Computed values

- Cu₅Mg₄Te₃O₁₈ [C2/c, No. 15]: r²SCAN+U cell volume per atom 11 Å³/atom
- Li₄Y₃SbS₈ [R3̄m, No. 166]: r²SCAN m*_DOS (electrons) 1.0 m0, N_c at 300 K 2.6e+19 cm⁻³, E_CB2 − E_CB1 0.00 eV, hole effective mass m_h* 0.66 m0, DOS effective mass m*_DOS (holes) 2.1 m0, effective density of states in the valence band at 300 K 7.5e+19 cm⁻³
- Mg₁₄GaSb [Amm2, No. 38]: r²SCAN modulus of elasticity in shear 18.8 GPa, Young's modulus E 49.0 GPa, ν 0.31, theoretical density 2.48 g cm⁻³, bulk modulus 42.0 GPa, universal elastic anisotropy index 0.24
- Cs6MgBr8 [Fm-3m]: r²SCAN+rVV10 m*_DOS (electrons) 0.48 m0, N_c at 300 K 8.5e+18 cm⁻³, E_CB2 − E_CB1 1.16 eV, hole effective mass m_h* 2.8 m0, DOS effective mass m*_DOS (holes) 9.4 m0, effective density of states in the valence band at 300 K 7.3e+20 cm⁻³
- SrMgAu₂In [I4̄m2, No. 119]: r²SCAN plasma frequency ω_p 5.52 eV, root mean square (RMS) electron velocity on the Fermi surface 7.35 ×10⁵ m/s, ρλ 12.9 ×10⁻¹⁶ Ω m², lowest free-carrier plasma energy 5.08 eV, maximum Drude plasma frequency 5.73 eV, resistivity–mean free path product along the best axis 11.4 ×10⁻¹⁶ Ω m²
- Li₂MgPuSe₄ [P2/m, No. 10]: r²SCAN formation energy per atom -1.5 eV per atom
- 3R-Pr₅Ni₁₉: r²SCAN (remark: 4f moments left out) volume dependence of the magnetic moment, ∂ln m/∂ln V 1.83, bulk modulus 140 GPa
- Co₃RuIr₃ [P6₃/m, No. 176]: r²SCAN net magnetization 0.0 Bohr magnetons per atom
- LiGdS2 [I41/amd]: r²SCAN shortest Gd–S distance 2.74 angstrom, shortest Li–S distance 2.74 angstrom
- β-Tl₄CrI₆: r²SCAN+U+rVV10 bulk/shear modulus ratio 1.77, longitudinal sound velocity 2.16 km s⁻¹, transverse acoustic velocity 1.22 km s⁻¹, average elastic wave velocity v_m 1.36 km s⁻¹, Θ_D 122 K, minimum lattice thermal conductivity 0.23 W/(m K)
- Pd₃GaSb [P2₁/m, No. 11]: HSE calculated energy gap including spin-orbit interaction 0.00 eV
- BiO₂ [C2/c, No. 15]: GW (G0W0 from r²SCAN) calculated minimum direct band gap 2.62 eV, spectral weight of the quasiparticle peak at the VBM 0.74, Z(CBM) 0.77, calculated energy gap including spin-orbit interaction 2.52 eV, calculated min. direct gap (incl. SOC) 2.62 eV [expt.: optical gap 2.0 eV (monoclinic, powder, UV-Vis diffuse reflectance)]
- Mg₃PtBi [P2₁/m, No. 11]: r²SCAN plasma frequency ω_p 3.67 eV, root mean square (RMS) electron velocity on the Fermi surface 6.75 ×10⁵ m/s, ρλ 26.9 ×10⁻¹⁶ Ω m², lowest free-carrier plasma energy 2.12 eV, maximum Drude plasma frequency 4.39 eV, resistivity–mean free path product along the best axis 19.6 ×10⁻¹⁶ Ω m²
- Sc₃Pt₂CuIn₃ [P6̄2m, No. 189]: r²SCAN bulk modulus K 114 GPa
- Ba₃P₄ [Fdd2, No. 43]: r²SCAN+rVV10 mean net atomic charge of Ba from Bader analysis 1.32 e, mean net atomic charge of P from Bader analysis -0.99 e
- SrIrAl [P4/nmm, No. 129]: r²SCAN 4d-projected local density of states at the Fermi level per eV per strontium atom 0.24, 5d-projected local density of states at the Fermi level per eV per iridium atom 0.29, 3p-projected local density of states at the Fermi level per eV per aluminum atom 0.33
- Ba(SCN)Cl·H₂O [Pnma, No. 62]: r²SCAN+rVV10 calculated band gap 5.3 eV
- Rb₂KSn₂Cl₇ [C2/m, No. 12]: r²SCAN+rVV10 shifted to the HSE06 gap index of refraction along a at a wavelength of 589 nm 1.85, refractive index along the b axis at 589 nm 1.93, refractive index at 589 nm normal to the ab plane 1.95
- BaCoWO₆ [C2, No. 5]: HSE calculated band gap 3.1 eV
- Ba₃Ni₇Al₂ [R3̄m, No. 166]: r²SCAN imaginary part of the interband dielectric function at 0.5 eV 86, imaginary part of the interband dielectric function at 0.75 eV 45, imaginary part of the interband dielectric function at 1 eV 26, imaginary part of the interband dielectric function at 1.25 eV 24, imaginary part of the interband dielectric function at 1.5 eV 20, imaginary part of the interband dielectric function at 2 eV 13
- Y₂IrGa [P2₁/m, No. 11]: r²SCAN Bader volume averaged over Y sites 16.4 Å^3, Bader volume averaged over Ir sites 32.1 Å^3, Bader volume averaged over Ga sites 25.2 Å^3
- Cu₂AgAu [Fm3̄m, No. 225]: r²SCAN CIE L* 88, a* coordinate in CIELAB color space 2, colour coordinate b* 12, CIELAB chroma C* 12
- NiRhTeO₆ [P4₂nm, No. 102]: r²SCAN+U effective density of states in the valence band at 300 K 1.4e+20 cm⁻³, spacing between the uppermost valence band and the next one of like spin 0.00 eV, absolute VBM↑–VBM↓ separation 0.15 eV
- Sc₂(TeO₃)₃ [Pnma, No. 62]: r²SCAN shortest Te–O distance 1.90 angstrom, shortest Sc–O distance 2.09 angstrom
- Ba₂Au₃Si [Pmm2, No. 25]: r²SCAN electronic density of states N(E_F) with SO coupling 0.52 per eV per atom
- KLa₂GaO₅ [I4/mcm, No. 140]: r²SCAN formation energy per atom -2.9 eV per atom
- Mn2Co2NiPtGa2 [P-4m2]: r²SCAN Bader volume averaged over Mn sites 10.4 Å^3, Bader volume averaged over Co sites 12.1 Å^3, Bader volume averaged over Ni sites 13.0 Å^3, Bader volume averaged over Pt sites 19.3 Å^3, Bader volume averaged over Ga sites 11.8 Å^3
- Ti₄GaC₃ [P6₃/mmc, No. 194]: r²SCAN reflectance (λ = 450 nm) 46 %, reflectance (λ = 550 nm) 51 %, reflectance (λ = 633 nm) 53 %, reflectance (λ = 650 nm) 54 %
- Ba4Pt2Zn [Cm]: r²SCAN calculated energy gap including spin-orbit interaction 0.00 eV
- Bi₂Cu₂ZrO₄Se₂ [I4/mmm, No. 139]: HSE calculated band gap 1.1 eV
- Ni5Pt6 [P1]: r²SCAN closest Ni–Ni contact distance 2.60 angstrom, shortest Ni–Pt distance 2.60 angstrom
- Y₂ScRu [Pnma, No. 62]: r²SCAN imaginary part of the interband dielectric function at 3 eV 15, imaginary part of the interband dielectric function at 5 eV 5.3